Formula  Case  Functional  Remark  Position of the 5th of 5 absorption peaks at the O K edge [eV]
amorphous 1:3:2 indium-gallium-zinc oxide  O atom (neighbours Ga at 1.85 Å (which has 4 O), Zn at 1.90 Å (4 O), Zn at 1.91 Å (4 O)), defect-free, quenched sample 6, 1 eV broadening, energy scale calibrated to ZnO's measured peak  r2SCAN with half a core hole  such values missed their lab check; a learned potential made the glass  546.9
amorphous In-Ga-Zn oxide (In:Ga:Zn = 2:1:2)  O atom (neighbours Ga at 1.89 Å (which has 5 O), Zn at 1.90 Å (4 O), Zn at 1.91 Å (5 O); 3.95 Å from the defect) at an O vacancy (charge 0; the missing O was bonded to 1 In and 3 Zn; nearest metals Zn at 1.5 Å, In at 1.9 Å, Zn at 2.3 Å, Zn at 2.5 Å and Zn at 3.7 Å), 1 eV broadening, energy scale calibrated to ZnO's measured peak  LAK with a full core hole on r2SCAN geometries  such values missed their lab check; a learned potential made the glass  547.4
amorphous oxide of In and Ga in the atomic ratio 1:2  O atom (neighbours Ga at 1.90 Å (which has 4 O), Ga at 2.02 Å (5 O), In at 2.04 Å (4 O); 3.97 Å from the defect) at an O vacancy (charge +2; the missing O was bonded to 3 Ga; nearest metals Ga at 2.1 Å, Ga at 2.4 Å, Ga at 2.5 Å, In at 3.2 Å and Ga at 3.3 Å), 1 eV broadening, energy scale calibrated to ZnO's measured peak  r2SCAN with half a core hole  such values missed their lab check; a learned potential made the glass  545.0
amorphous oxide of In and Ga in the atomic ratio 1:1  O atom (neighbours Ga at 1.87 Å (which has 4 O), Ga at 1.99 Å (5 O), In at 2.06 Å (4 O); 3.91 Å from the defect) at an O vacancy (charge 0; the missing O was bonded to 3 Ga; nearest metals Ga at 1.4 Å, Ga at 1.9 Å, Ga at 2.3 Å, In at 3.4 Å and Ga at 3.7 Å), 1 eV broadening, energy scale calibrated to ZnO's measured peak  r2SCAN with a full core hole  such values missed their lab check; a learned potential made the glass  544.4